formula; space group; system; theory; remark; volume per atom [Å³ per atom]
SrCaAgAs; F-43m; -; DFT-r2SCAN; -; 26.1
ordered ZnS0.25Se0.75; Cm; (001) plane strained biaxially by -1.5%; DFT-PBEsol; -; 21.2
RbCd2BO3Br2; R32; -; optB86b-vdW; -; 27.2
IrAsTe; Pmn21; (100) plane strained biaxially by -1%; SevenNet-0 (machine-learned potential); -; 21.0
CsYIn2Br6; R3; -; HISS; -; 42.0
ZrSn2S2Se4; C2/m; -; rev-vdW-DF2; -; 25.6
BaSrGa2Al2; P4mm; -; DFT-r2SCAN; -; 26.5
Sc2AlN3; Immm; +3.6% uniaxial strain along [010]; DFT-HSE06; -; 10.6
RbKF2; R-3m; -; SCAN+rVV10; -; 20.0
spinel MgIn2O4; -; -; PET-MAD-S 1.6 (machine-learned potential); -; 12.7
BSe; R-3m; (0001) plane strained biaxially by -0.8%; r²SCAN+D3(BJ); doubtful: the cell may not be fully relaxed; 15.9
Hf3N; R-3c; -; vdW-DF3-opt2; -; 17.0
MgCdSSe; P4/mmm; -; DFT-HSE06; -; 20.6
AcRhH6; R-3m; (0001) plane strained biaxially by -1%; PET-OMat-S+D3(BJ) (machine-learned potential); -; 9.2
chalcopyrite LiInTe2; I-42d; +0.8% biaxial strain in the (110) plane; DFT-r2SCAN; -; 33.7
K3BAsP; Cc; -; WC; -; 29.1